Computed values

In experiments on AlN (P63mc), the ionisation energy is 9.5 eV (air-exposed epitaxial film, unchanged after sputter and anneal, synchrotron ARUPS). Calculations on the (110) surface plane of cubic AlN (F$\bar{4}$3m, #216) (10.8 Å thick layer) with PBEsol yield an ionisation energy of 5.64 eV.

With LDA, we obtain for monoclinic Bi$_{2}$Sb$_{2}$Se$_{3}$Te$_{3}$ (Cm, #8) (remark: doubtful: it includes the strain energy of another functional's geometry) a heat of formation of -0.19 eV atom⁻¹.

With LDA, we obtain for a (11-20) film of GeTe (about 13 Å thick, with Cd for the outermost Ge) a calculated bandgap energy of 0.45 eV.

With SCAN, we obtain for the (110) surface of NbN (I41md) (7.1 Å film) a calculated lowest direct bandgap of 0.217 eV.

With HSE06, we obtain for the (001) surface of RbAgHfTe3 (P21/m) (10.0 Å film) an electron affinity χ of 3.98 eV.

With LDA+U, we obtain for the point defect Cu$_\text{Zn}$ (site 1 of 2) in hexagonal ZnO (P6$_{3}$mc, #186) (x_Cu = 25%) (remark: doubtful) a total magnetic moment per cell of 0.479 μB and a maximum local spin moment of 0.257 μB.

Calculations on rhombohedral Ga$_{2}$AlInO$_{6}$ (R3, #146) with MACE-MPA-0 (machine-learned potential) yield a compression modulus of 184 GPa.

With PBE, we obtain for the (110) surface plane of cubic VNiSi (F$\bar{4}$3m, #216) (5.8 Å thick layer) (remark: doubtful) an electronic density of states near the Fermi level (within about 0.2 eV) of 0.579 states/eV per atom and a spin polarization around the Fermi energy of -5.12 %.